Simulation summary

With DFT (r2SCAN), we obtain for Ca on Al's site in InAl3As4 (P-43m) (an ordered alloy) a Bader charge of the Ca atom (defect charge -1) of 1.41 e.
Calculations on a neutral Ca atom on Al's site in clean AlN(11-20) (1.07 nm² cell) with r2SCAN+rVV10 (remark: charges from the smooth valence density) yield a Bader charge of the Ca atom (in the fifth atomic layer) of 1.41 e.